{"compound": "ScAl", "space_group": "Pm-3m", "system": "dissolved Ga, rich limits set by the pure elements or spontaneous vacancies, ignoring other compounds", "method": "PBEsol on r2SCAN geometries", "remark": "the same calculation in r2SCAN missed its lab check; this route is in doubt", "equilibrium activation energy Q for diffusion via Sc vacancies in the Sc-rich limit, measured from its lowest-energy site [eV]": 4.56, "equilibrium activation energy for diffusion by the Al vacancy mechanism, relative to its most stable site (Sc-rich limit) [eV]": 3.09, "equilibrium activation energy for diffusion by the Sc vacancy mechanism, relative to its most stable site (Al-rich limit) [eV]": 1.76, "equilibrium activation energy Q for diffusion via Al vacancies in the Al-rich limit, measured from its lowest-energy site [eV]": 4.03}